Calculated properties

an MFM capacitor at V = 0 (film: Pca21 Hf0.5Zr0.5O2 (001), both electrodes: W (110)) (8 cation planes thick, ordered alloy, bcc W strained to fit the film, abrupt single-domain model, polarization counted from cubic fluorite, with 1/2 N added for each outermost cation at its top interface, polarized toward the top interface, at the interface that the polarization points toward) was studied in r²SCAN+rVV10 (remark: not checked against measurements), where its areal number density of film N to electrode W contacts equals 11.4 per nm², its minimum distance between N in the film and W in the electrode equals 2.00 Å, its avg. contact length, film N to electrode W equals 2.11 Å, its areal number density of film O to electrode W contacts equals 8.8 per nm², its minimum distance between O in the film and W in the electrode equals 2.06 Å and its avg. contact length, film O to electrode W equals 2.15 Å.